Cs2PbCl5Br (I4mm) by DFT-r2SCAN → elastic modulus C33 17.41 GPa, elastic modulus C44 8.20 GPa, Poisson's ratio (Voigt–Reuss–Hill average) 0.271, isotropic aggregate V_P 2.245 km s⁻¹, isotropic aggregate V_S 1.258 km s⁻¹, elastic-constant Debye temperature T_D 129.3 K
tetragonal Ca4Hf3O10 (I4/mmm) by DFT-PBEsol → CBM effective mass 0.51 m₀
trigonal Co2Mg3 (P-3m1) by DFT-HSE06 (remark: doubtful: it includes the strain energy of another functional's geometry) → enthalpy of formation 0.20 eV/atom
rhombohedral La2NiCdO6 (R-3), constrained to the La2NiZnO6 lattice by DFT-HSE06 → computed VBM–CBM gap 2.46 eV
trigonal ordered W0.75Mo0.25Mn2 (P3m1) by SCAN → enthalpy of formation 0.15 eV/atom
orthorhombic PbBrCl (Cmmm) by DFT-PBEsol → V/N 35.0 Å3/atom
Li2BeSiTe4 (Fmm2) by DFT-HSE06 (remark: doubtful: it includes the strain energy of another functional's geometry) → energy relative to the I-4 ordering 48.47 meV atom⁻¹
wolframite-type MgWO4, uniaxial strain ε = -1.5% along [010] by DFT-PBEsol → total energy per atom referenced to zero strain 1.475 meV atom⁻¹, uniaxial stress (+ tensile, − compressive) -2.522 GPa
trigonal WNb2S2Te4 (P3m1) by vdW-DF-cx → density of electronic states g(E) within roughly 0.2 eV on either side of the Fermi level 0.950 states/eV per atom
rhombohedral Sc4PdCu2Ga (R-3m), (11-20)-plane biaxial strain: +1% by LDA (VWN) → density of electronic states g(E) within roughly 0.2 eV on either side of the Fermi level 0.778 states/eV per atom
orthorhombic PtCuAl2 (Cmme) by DFT-PBEsol → enthalpy of formation -0.63 eV/atom
rhombohedral AgYIn2I6 (R3) by SevenNet-l3i5 (machine-learned potential) → elastic modulus C44 1.71 GPa, Poisson's ratio (Voigt–Reuss–Hill average) 0.306, isotropic aggregate V_P 1.473 km s⁻¹, isotropic aggregate V_S 0.779 km s⁻¹, elastic-constant Debye temperature T_D 73.20 K